DFT results

Formula	System	Functional	Remark	ΔE_min of the same dissociation, separated reactants → lowest product found, any bonding [eV]
wurtzite ZnO(10-10), fluorinated, F coverage 11.9 nm⁻²	etch step HF(g) → F (on 3 Zn) + H (on 1 O), with the surface's O-Zn parted (HF splitting its H-F bond, starting over Zn and O), 1.34 nm² supercell	HSE06-D3(BJ)//r2SCAN+rVV10	not checked against measurements; other bonds change too; the surface is metastable, as it has a lower form	-1.01
bare (110) surface of InAs	etch step *AsH + HF(g) → F (on 1 In) + *AsH-H (HF splitting its H-F bond; once the site has reacted with 1 HF), 1.57 nm² supercell	HSE06-D3(BJ)//r2SCAN+rVV10	not checked against measurements; other bonds change too	-0.32
β-Ga2O3(010) (clean surface)	etch step *GaF + HF(g) → *GaF-F + H (on 1 O), where F is shared with Ga (HF splitting its H-F bond; once the site has reacted with 1 HF), 1.37 nm² supercell	r2SCAN+rVV10	not checked against measurements; other bonds change too; the surface is metastable, as it has a lower form	-1.92